- V2AlO4 in #141, molybdenum incorporated on the vanadium sublattice, 1 in 8: DFT (PBE) a-axis length 5.859 angstrom, unit-cell parameter c 8.322 angstrom, avg. dopant–NN distance (6 neighbors) 2.142 angstrom, lattice volume change on a per-atom basis 0.596 %
- AuCu3-type YSn3 in Pm-3m, (111) surface, 10.7 Å film: PET-OMAD-S (machine-learned potential) surface formation energy 0.47 J m-2
- Zr4C3N in #221: PW91 mixing energy relative to ZrN and ZrC in the Fm-3m structure -39.49 meV/atom
- SrEuTi2O6 in #225: SevenNet-l3i5 (machine-learned potential) volume per atom 12.2 Å^3/atom
- Rh, (111)-cut slab, about 9 Å thick, with Co for the outermost Rh: WC net magnetic moment μ 1.24 μB per atom
- In2PAs in #160, neutral vacancy on the phosphorus sublattice, 28-atom cell, from the pure elements: DFT-LDA (remark: doubtful: it includes the strain energy of another functional's geometry) E_form 2.88 eV
- CoNi4Si10 in #71, silver incorporated on the nickel sublattice (site 2 of 2), 1 in 8: MACE-MPA-0 (machine-learned potential) substitution energy 3.52 eV
- B2 ScAl in Pm-3m, (110) surface, 21.3 Å film: RPBE workfunction 3.57 eV
- CdZnSeTe in #160, (11-20) facet, 4.3 Å film: HSE06@PBE electron affinity (EA) 3.24 eV
- Sr2H3I in #164, (11-20) facet, 8.5 Å film: r2SCAN meta-GGA E_vac − E_VBM 4.05 eV
- polar orthorhombic ZrO2, (100) facet, 10.5 Å film: DFT (PBEsol) electron affinity (EA) 3.82 eV [measured: ZrO2 (phase not stated): electron affinity = 2.5 eV]
- NaTiWO4 in #156, freestanding sheet, 1 layer: r²SCAN+D3(BJ) net magnetic moment μ 0.09 μB per atom
- Be2YTaSi2 in #164, lutetium incorporated on the yttrium sublattice, 1 in 4: DFT (PBEsol) D(E) averaged from about 0.4 eV below to about 0.4 eV above E_F 0.211 states/eV per atom
- ScInGaN3 in #156, neutral nitrogen self-interstitial, 24-atom cell, from the pure elements: PET-OMat-S (machine-learned potential) E_form 2.64 eV
- I-Cu2WS4 in #121: SCAN (remark: doubtful: it includes the strain energy of another functional's geometry) enthalpy of formation -0.54 eV per atom
- Al4In7GaN12 in P3m1, neutral Ga-on-In antisite (site 1 of 3), 24-atom cell, from the pure elements: DFT-LDA (remark: doubtful: it includes the strain energy of another functional's geometry) E_form -1.04 eV